[rev-vdW-DF2] Sn2ReWS8, 2D sheet (remark: doubtful): ΔE_mix vs. isostructural 2D SnReS4 and 2D SnWS4 = -0.111 meV per atom